Simulation summary

crystal  system  method  remark  shortest bond from adsorbate Cu to surface Al [Å]  shortest bond from adsorbate Cu to surface Cu [Å]
atomic Cu adsorbed on Al-terminated θ-CuAl2(001) precovered with 6.8 CH3 per nm²  1.46 nm² cell  rev-vdW-DF2  the surface itself rearranges; the layer rearranges into a higher form than its reference, and a lower one may exist; an adsorbed atom has sunk below the surface  2.35  2.75